When Cs₂CaBrCl₃ (Cmcm, orthorhombic) is calculated with HSEsol, the calculated minimum vertical gap between the valence and conduction bands is 5.92 eV and the calculated density is 3.28 g cm⁻³. When CsNaGe₂Cl₆ (Fm3̄m, cubic) is calculated with HSE06 hybrid DFT, the calculated minimum vertical gap between the valence and conduction bands is 1.14 eV.